First-principles data

[HSE06] monoclinic O8SSb2 (P2/c, monoclinic): calculated direct band gap = 3.76 eV, calculated Eg (with SOC) = 3.65 eV, mass density = 4.49 g/cm³, energy relative to the most stable decomposition products = -14 meV/atom
[r2SCAN+rVV10] orthorhombic Ba3GaZn (Cmcm, orthorhombic): calculated bandgap energy = 0.00 eV
[r2SCAN+U] Co2Ga4O9 (C2/m): modulus of rigidity (G) = 88 GPa, E = 230 GPa
[r²SCAN] orthorhombic zinc diselenite (Pbcn, orthorhombic), temperature: 300, carriers: holes, doping: 19: best-to-worst-axis S²σ ratio at 300 K from AMSET, at the hole concentration that maximises the best-axis S²σ = 4.1, figure of merit zT at 300 K and optimal hole doping, using an assumed value of κl = 0.15, valence-band deformation potential = 1.4 eV, electronic dielectric constant supplied to AMSET = 3.9
[r²SCAN] Ca2MgScAlSiS8 (P21/m): formation enthalpy = -1.76 eV/atom
[r2SCAN+rVV10] monoclinic O6Ti2V (C2/m, monoclinic): mass density = 4.01 g/cm³, energy relative to the most stable decomposition products = 36 meV/atom, cohesion energy = 6.65 eV/atom
[r²SCAN] trigonal GeO8Si3(10-10) (P3221, trigonal): surface energy per unit area = 1.23 J/m^2
[RPBE] domeykite (copper(I) arsenide), (100) surface plane (remark: on (100), nearest to Cu): activation barrier Ea for dissociating gaseous H2 on the surface, calculated with the RPBE functional = 0.58 eV, H2 dissociation TS energy (RPBE) = 0.58 eV, RPBE dissociative adsorption energy of H2 (adjacent fragments) = -0.24 eV
[r²SCAN] tetragonal CdS4SiTl2 (I-42m, tetragonal): formation enthalpy = -0.70 eV/atom
[r2SCAN+rVV10] Se2S6 (Fddd): bulk elastic modulus = 12 GPa
[HSE06] rhombohedral Be7Li2Nb2O11 (R3m, rhombohedral): calculated direct band gap = 2.85 eV, calculated Eg (with SOC) = 2.58 eV
[r²SCAN] rhombohedral Hf2LaN4Sr(0001) (R-3m, rhombohedral): workfunction = 2.98 eV
[r²SCAN] orthorhombic CoRhSi (Pnma, orthorhombic): modulus of rigidity (G) = 93 GPa, E = 244 GPa
[r²SCAN] rhombohedral Ho2O12W3(01-12) (R-3c, rhombohedral): surface energy per unit area = 0.41 J/m^2
[r2SCAN+rVV10] orthorhombic zinc aluminum telluride(100) (Pnma, orthorhombic): surface energy per unit area = 0.23 J/m^2
[r2SCAN+rVV10] YAl3V4O16 (R-3), no spin: mean atomic volume = 12.0 Å³ per atom
[r²SCAN] orthorhombic Ca2O7SbTa (Imma, orthorhombic): mean atomic volume = 12.9 Å³ per atom
[r²SCAN] triclinic LiMo16O56TcZn6 (P1, triclinic): mean atomic volume = 17.5 Å³ per atom
[HSE06+D3] tetragonal plumbous oxide (P4/ncc, tetragonal): total magnetic moment per atom = 0.00 μB per atom
[the study of doping limits (r2SCAN, against HSE06's band edges)] Zn4PSeSCl (Pc): Fermi-level limit for hole doping, measured upward from the top of the valence band = 1.15 eV, minimum of the electron and hole doping limits = 1.13 eV
[r2SCAN+rVV10] rhombohedral C2NbSc (R-3m, rhombohedral): mean atomic volume = 11.7 Å³ per atom
[r²SCAN] monoclinic As2O7Si (P21, monoclinic): bulk elastic modulus = 82 GPa
[r²SCAN] orthorhombic BiHoIn2O6 (Pmc21, orthorhombic) (remark: 4f moments left out): total magnetic moment per atom = 0.00 μB per atom
[r2SCAN+rVV10] tetragonal AlIn2Se6Tl3 (I4/mcm, tetragonal): bulk elastic modulus = 33 GPa
[r2SCAN+rVV10] cubic BiNa3Te3 (P213, cubic): bulk elastic modulus = 18 GPa
[HSE06] Ac2Ti3O9 (P-3m1): calculated direct band gap = 3.46 eV, calculated Eg (with SOC) = 3.30 eV
[r2SCAN+rVV10] Rb2Ba3Si4Te4O24 (R-3): modulus of rigidity (G) = 54 GPa, E = 139 GPa
[r2SCAN+rVV10] orthorhombic HfS3Sn (Pnma, orthorhombic): mean surface energy of the equilibrium morphology = 0.34 J/m^2, fraction of the Wulff shape covered by the predominant {hkl} family = 41 %, flatness of the equilibrium crystal habit = 1.26, equilibrium crystal shape (ECS) elongation = 2.44, Wulff crystal sphericity = 0.80, formation energy ΔEf for a 5 nm crystallite = -1.230 eV/atom
[HSE06] tetragonal Cu7Se4 (I41, tetragonal): calculated bandgap energy = 0.00 eV
[r²SCAN] LuHf2Os6 (R-3m), (01-12) surface: surface energy per unit area = 2.77 J/m^2
[r²SCAN] spinel nickel orthogermanate, face: (3 1 1): E_surf of the energetically most favourable (311) termination = 1.74 J/m^2
[HSE06] tetragonal Ga3IO8 (P-421m, tetragonal): calculated direct band gap = 1.53 eV, calculated Eg (with SOC) = 1.54 eV